First-principles data

compound	symmetry	system	functional	result
Ba4Cd2As3P	Cm	-	PBEsol	hole mass (harmonic mean over directions) 0.366 m_e; energy of mixing from Ba2CdAs2 and Ba2CdP2 in the Ibam structure 1.269 meV/atom
(100) RbAgO2 surface	No. 15	13.1 Å thick film	vdW-DF-C09	ionization energy 3.82 eV